- ordered Ga0.25Al0.75As in P-43m, -1.5% biaxial strain in the (001) plane: DFT (PBEsol) (remark: without LO-TO splitting) top optical phonon 382 cm-1
- Al3B3As4Sb2 in P3m1, -0.75% biaxial strain in the (0001) plane: AM05 (remark: doubtful: the k-mesh, or the interpolation on it, may be too coarse) energy relative to the unstrained cell 0.532 meV/atom, mean in-plane stress, positive in tension -0.871 GPa
- MgCd2HgTe4 in P3m1: HSE06 hybrid DFT calculated band gap 1.14 eV
- NiBa3O4 in R-3c: HSE06 hybrid DFT (remark: without LO-TO splitting) top optical phonon 592 cm-1
- Cu2CsF3 in Immm: HSE06 hybrid DFT transverse speed of sound in a polycrystal 1.172 km/s, elastic Debye temperature 150.9 K
- Pd2SrRaO6 in P3m1: DFT-LDA mean electronic relative permittivity 5.609, long-wavelength refractive index (mean over directions) 2.368, birefringence (extraordinary less ordinary index) 0.652
- arsenopyrite-type FeAsTe, -3% uniaxial strain along [010], other dimensions held: DFT (PBEsol) (remark: without LO-TO splitting) top optical phonon 352 cm-1
- VSr3PO8 in R3m: r2SCAN meta-GGA calculated smallest direct gap 4.300 eV